Task: estimate the PBEsol+SOC result for the (100) surface of EuPtGe3 (europium platinum germanide) (space group I4mm, tetragonal) (6.7 Å thick film).
Answer: magnetic moment per atom 1.36 μB/atom

Task: estimate the MACE-MPA-0 (machine-learned potential) result for the (110) surface of WCo2Al (space group P4/mmm) (9.6 Å film).
Answer: surface energy 2.54 J m⁻²

Q: What does GAM give for the point defect Ag_Nb (site 2 of 2) in NbPt3 intermetallic (space group P2_1/m, monoclinic) (1 of 8 replaced)?
A: The substitution energy is 2.36 eV.

Task: estimate the SevenNet-0 (machine-learned potential) result for BaFS (space group C2/m, monoclinic).
Answer: E_f -2.64 eV atom⁻¹